Computed values

crystal & space group & functional & largest single-site spin moment (m_max) [Bohr magnetons] \\
\hline
trigonal Cs2RuF6 & P-3m1, no. 164 & LDA & 1.501 \\